Calculated properties

## Zn6SSe2Te3 (Amm2, orthorhombic)
PET-MAD-S 1.6+D3(BJ) (machine-learned potential) results
B0: 57 GPa

## Sr2CdO3 (I4/mmm, tetragonal)
r2SCAN results
B0: 101 GPa

## TiTaRu2Ga4 (P4mm, tetragonal)
PET-OMat-S (machine-learned potential) results
B0: 114 GPa

## Pt3Ag2Cu2 (C2/m)
MACE-MPA-0 (machine-learned potential) results
B0: 144 GPa

## COTe (R3m, rhombohedral)
r²SCAN+D3(BJ) results
B0: 6 GPa

## Cd3HgSSe3 (P3m1, trigonal)
r2SCAN results
B0: 53 GPa

## Al2GaP2As (I4mm, tetragonal)
MACE-MPA-0 (machine-learned potential) results
B0: 95 GPa

## Ni2AgPb (Fm-3m, cubic)
MACE-MPA-0 (machine-learned potential) results
B0: 105 GPa

## AuCu8 (I4/mmm, tetragonal)
PBEsol results
B0: 170 GPa

## In3Al2N2Sb3 (R3m, rhombohedral)
MACE-MPA-0 (machine-learned potential) results
B0: 56 GPa

## TiNi2Zn (P4/mmm)
HSE06 results
B0: 153 GPa

## CaRuFeGe2 (I-4m2, tetragonal)
PET-OMat-S (machine-learned potential) results
B0: 94 GPa